Calculated properties

With PET-MAD-S 1.6 (machine-learned potential), we obtain for Cu2HgSiSe4 (space group I-42m) a bulk modulus of 63 GPa.
Calculations on Si6Sn2CGe3 (space group Fmm2) with MACE-MPA-0 (machine-learned potential) yield a bulk modulus of 49 GPa.
With PBEsol, we obtain for Sc2TiCu3 (space group Cmmm) a bulk modulus of 110 GPa.
With PET-OMat-S (machine-learned potential), we obtain for Rh7In (space group Fm-3m) a bulk modulus of 220 GPa.
With MACE-MPA-0 (machine-learned potential), we obtain for InScO2 (space group R-3m) a bulk modulus of 93 GPa.
With PBEsol, we obtain for BaSe2S (space group Cc) a bulk modulus of 19 GPa.
Calculations on HfSn3Zr4N2 (space group Fmmm) with MACE-MPA-0 (machine-learned potential) yield a bulk modulus of 90 GPa.
With PBEsol, we obtain for Pb3ZnSTe3 (space group Amm2) a bulk modulus of 36 GPa.
Calculations on SrLa2Ag (space group P4mm) with PET-OMat-S (machine-learned potential) yield a bulk modulus of 22 GPa.
Calculations on Ag3AlIn2Te6 (space group C2) with SevenNet-0 (machine-learned potential) yield a bulk modulus of 36 GPa.
Calculations on WCoIrRh (space group I-4m2) with PET-OMat-S (machine-learned potential) yield a bulk modulus of 265 GPa.
Calculations on InGa3Sb2As2 (space group Pmm2) with SevenNet-0 (machine-learned potential) yield a bulk modulus of 45 GPa.
With PET-MAD-S 1.6 (machine-learned potential), we obtain for In3PAsSb (space group Imm2) a bulk modulus of 54 GPa.
Calculations on Hg3Ag (space group Cmmm) with LDA (remark: doubtful: it relaxed to a cell whose proportions differ from the given one's by over 8%) yield a bulk modulus of 155 GPa.
Calculations on Mg2CuPt3Zn6 (space group Imm2) with SevenNet-l3i5 (machine-learned potential) yield a bulk modulus of 115 GPa.
With PET-OMat-S+D3(BJ) (machine-learned potential), we obtain for Ga4TeSeS2 (space group Cm) a bulk modulus of 29 GPa.